Calculated properties

[r²SCAN-D4/SMD//B3LYP-D4] aqueous oxidation of the Si-Si bond of SiH(OH)-SiH2 in the ring SiH(OH)(SiH2)3 (a cluster model of amorphous silicon) by H2O2, 3 further explicit waters, etchant at 1 mol/L, multistep oxidation (remark: this method missed its lab check; in ωB97M-V/SMD it lies below a neighboring minimum, so is no barrier from that side): Gibbs energy of the first transition state relative to the separated reactants (Si-O forms and H transfer, 25 °C) = 40.7 kJ/mol
[r²SCAN-D4/SMD//B3LYP-D4] reaction of H3O⁺(aq) with the InP model cluster InCl2(H2O)-PH2 that hydrolyzes the In–P bond, 3 further explicit waters, etchant at 1 mol/L, hydrolysis (remark: this method missed its lab check; includes the metal's uptake of water; the metal may hold too few waters): Gibbs energy of the first transition state relative to the separated reactants (2 H transfers, 25 °C) = 51.9 kJ/mol
[DLPNO-CCSD(T)/CBS//B3LYP-D4 plus ωB97M-V/SMD solvation] wet-etch step in which aqueous OH⁻ breaks the Si-O bond of the SiO2 cluster model Si(OSiH3)2F-OSiH3, 3 further explicit waters, etchant at 1 mol/L, associative path (remark: this method missed its lab check; no saddle was found, so a constrained structure stands in for it): Gibbs energy of the first transition state relative to the separated reactants (Si-O forms, 25 °C) = 47.1 kJ/mol
[LC-ωPBE-D3(BJ)/SMD//B3LYP-D4] Ge–Si oxidation by HO2⁻(aq) in SiGe modeled as the GeH(SiH3)F-SiH3 cluster, 3 further explicit waters, etchant at 1 mol/L, multistep oxidation (remark: this method missed its lab check; no saddle was found, so a constrained structure stands in for it): Gibbs energy of the first transition state relative to the separated reactants (25 °C) = 25.5 kJ/mol
[LC-ωPBE-D3(BJ)/SMD//B3LYP-D4] the aqueous cleavage of the Si-Ge bond of SiH2(GeH3)-GeH3 (a cluster model of SiGe) by HF with H3O⁺, 3 further explicit waters, etchant at 1 mol/L, its parts already together, associative path (remark: this method missed its lab check; no saddle was found, so a constrained structure stands in for it): Gibbs energy of the first transition state relative to the separated reactants (Si-F forms and H transfer, 25 °C) = 119.5 kJ/mol
[r²SCAN-D4/SMD//B3LYP-D4] H3O⁺-promoted acid hydrolysis of the Si-Cl bond of the halogen-etched Si model cluster Si(SiH3)3-Cl in water, 4 further explicit waters, etchant at 1 mol/L, associative path (remark: this method missed its lab check; in ωB97M-V/SMD it lies below a neighboring minimum, so is no barrier from that side; probably too high, as the hydronium must stay beside the bond): Gibbs energy of the first transition state relative to the separated reactants (Si-O forms, 25 °C) = 46.9 kJ/mol
[ωB97M-V/SMD//B3LYP-D4] neutral aqueous hydrolysis of the Si–O linkage in a Si(OH)3-OSi(NH2)3 cluster representing silicon oxynitride, 3 further explicit waters, in pure water, associative path (remark: this method missed its lab check; in ωB97M-V/SMD it lies below a neighboring minimum, so is no barrier from that side): Gibbs energy of the first transition state relative to the separated reactants (Si-O forms, 25 °C) = 56.4 kJ/mol
[r²SCAN-D4/SMD//B3LYP-D4] the aqueous oxidation of the Si-Si bond of Si(OH)-Si at a corner of a ten-atom cage cut from silicon and capped with H, as on a (111) face (a cluster model of silicon) by H2O2 with F⁻, 3 further explicit waters, etchant at 1 mol/L, its parts already together, multistep oxidation (remark: this method missed its lab check; in ωB97M-V/SMD it lies below a neighboring minimum, so is no barrier from that side): Gibbs energy of the first transition state relative to the separated reactants (Si-O forms and H transfer, 25 °C) = 51.1 kJ/mol
[ωB97M-V/C-PCM//B3LYP-D4] the aqueous cleavage of the Ge-O bond of Ge(GeH3)3-OH (a cluster model of germanium) by HF2⁻, 3 further explicit waters, etchant at 1 mol/L, associative path (remark: this method missed its lab check; no saddle was found, so a constrained structure stands in for it; in ωB97M-V/SMD it lies below a neighboring minimum, so is no barrier from that side): Gibbs energy of the first transition state relative to the separated reactants (Ge-F forms, 25 °C) = 35.5 kJ/mol
[r²SCAN-D4/SMD//B3LYP-D4] F⁻-induced Ge–O bond scission in the GeO model cluster Ge(OH)-OGeOH in water, 3 further explicit waters, etchant at 1 mol/L, associative path (remark: this method missed its lab check; no saddle was found, so a constrained structure stands in for it; in ωB97M-V/SMD it lies below a neighboring minimum, so is no barrier from that side): Gibbs energy of the first transition state relative to the separated reactants (Ge-O forms, 25 °C) = 15.0 kJ/mol
[r²SCAN-D4/SMD//B3LYP-D4] cleavage of the Si–N bond of the silicon nitride cluster model SiF3-NHSiH3 by H3PO4 in aqueous solution, 2 further explicit waters, etchant at 1 mol/L, associative path (remark: this method missed its lab check; in ωB97M-V/SMD it lies below a neighboring minimum, so is no barrier from that side): Gibbs energy of the first transition state relative to the separated reactants (Si-O forms, 25 °C) = 26.0 kJ/mol
[LC-ωPBE-D3(BJ)/SMD//B3LYP-D4] aqueous cleavage of the Si-O bond of Si(OH)3-OAs(OH)2 (a cluster model of arsenic-doped oxide) by H3PO4 with H3O⁺, 3 further explicit waters, etchant at 1 mol/L, its parts already together, associative path (remark: this method missed its lab check): Gibbs energy of the first transition state relative to the separated reactants (Si-O forms and H transfer, 25 °C) = 44.3 kJ/mol, Gibbs energy of the intermediate relative to the separated reactants (adduct, 25 °C) = 30.4 kJ/mol, Gibbs energy of the second transition state relative to the separated reactants (Si-O breaks and 2 H transfers, 25 °C) = 53.6 kJ/mol, Gibbs energy of the product complex relative to the separated reactants (25 °C) = 10.7 kJ/mol
[LC-ωPBE-D3(BJ)/SMD//B3LYP-D4] aqueous cleavage of the Ge-Ge bond of GeH2-Ge on an edge of a ten-atom cage cut from germanium and capped with H, as on a (100) face (a cluster model of germanium) by F⁻, 3 further explicit waters, etchant at 1 mol/L, direct path with no adduct (remark: this method missed its lab check; no saddle was found, so a constrained structure stands in for it): Gibbs energy of the first transition state relative to the separated reactants (Ge-F forms and Ge-Ge breaks, 25 °C) = 168.6 kJ/mol, Gibbs energy of the second transition state relative to the separated reactants (Ge-O forms, 25 °C) = 165.9 kJ/mol
[ωB97M-V/C-PCM//B3LYP-D4] oxidative attack of H2O2 on the Si–Si bond of Si(OH)3–Si(SiH3)3 (a cluster representing silicon) in water, 3 further explicit waters, etchant at 1 mol/L, multistep oxidation (remark: this method missed its lab check; in ωB97M-V/SMD it lies below a neighboring minimum, so is no barrier from that side): Gibbs energy of the first transition state relative to the separated reactants (Si-O forms and H transfer, 25 °C) = 73.3 kJ/mol
[PBE0-D3(BJ)/SMD//B3LYP-D4] Si-Si bond of SiF-Si at a corner of an H-terminated ten-atom silicon cluster (a (111) surface model), oxidized by the HO2⁻ anion in water, 3 further explicit waters, etchant at 1 mol/L, multistep oxidation (remark: this method missed its lab check; no saddle was found, so a constrained structure stands in for it): Gibbs energy of the first transition state relative to the separated reactants (Si-O forms, 25 °C) = 38.9 kJ/mol
[LC-ωPBE-D3(BJ)/SMD//B3LYP-D4] the aqueous cleavage of the Si-N bond of Si(CH3)2(NH2)-NHSiH3 (a cluster model of SiCN) by H3PO4 with H3O⁺, 3 further explicit waters, etchant at 1 mol/L, its parts already together, associative path (remark: this method missed its lab check; the vibrations don't confirm a saddle): Gibbs energy of the first transition state relative to the separated reactants (Si-O forms, 25 °C) = -21.3 kJ/mol
[DLPNO-CCSD(T)/CBS//B3LYP-D4 plus ωB97M-V/SMD solvation] cleavage of the Si-C bond in SiF3-CH2OH by aqueous F⁻, a cluster model for as-deposited and plasma-treated low-k dielectrics, 3 further explicit waters, etchant at 1 mol/L, associative path (remark: this method missed its lab check; no saddle was found, so a constrained structure stands in for it): Gibbs energy of the first transition state relative to the separated reactants (Si-F forms, 25 °C) = 30.7 kJ/mol
[ωB97M-V/SMD//B3LYP-D4] aqueous oxidation of the Si-H bond of SiH2(NH2)-H (a cluster model of hydrogen-rich nitride or polysilazane) by peracetic acid, 3 further explicit waters, etchant at 1 mol/L, multistep oxidation (remark: this method missed its lab check; no saddle was found, so a constrained structure stands in for it): Gibbs energy of the first transition state relative to the separated reactants (Si-O forms, 25 °C) = 38.6 kJ/mol
[ωB97M-V/C-PCM//B3LYP-D4] the aqueous cleavage of the Ge-Si bond of GeH2(SiH3)-SiH3 (a cluster model of SiGe) by water, 6 further explicit waters, in pure water, direct path with no adduct (remark: this method missed its lab check; no saddle was found, so a constrained structure stands in for it): Gibbs energy of the first transition state relative to the separated reactants (Ge-O forms, Ge-Si breaks and 2 H transfers, 25 °C) = 204.5 kJ/mol
[LC-ωPBE-D3(BJ)/SMD//B3LYP-D4] cleavage of the Sn–O bond between Sn(OH)3 and OGa(OH)2(H2O) by HF2⁻ in aqueous solution (cluster model, In/Ga/Zn/Sn oxide such as IGZO or ITO), 3 further explicit waters, etchant at 1 mol/L, a path on which the metal first binds the new group (remark: this method missed its lab check; includes the metal's uptake of water; the metal may hold too few waters; forms with a further bridge, which can be much lower, were left out): Gibbs energy of the first transition state relative to the separated reactants (Sn-F forms and H transfer, 25 °C) = -25.7 kJ/mol, Gibbs energy of the second transition state relative to the separated reactants (Sn-O breaks, 25 °C) = -43.7 kJ/mol
[PBE0-D3(BJ)/SMD//B3LYP-D4] the aqueous cleavage of the Ge-Ge bond of GeH2(GeH3)-GeH3 (a cluster model of germanium) by HF2⁻, 6 further explicit waters, etchant at 1 mol/L, direct path with no adduct (remark: this method missed its lab check; no saddle was found, so a constrained structure stands in for it): Gibbs energy of the first transition state relative to the separated reactants (Ge-F forms, Ge-Ge breaks and 2 H transfers, 25 °C) = 155.9 kJ/mol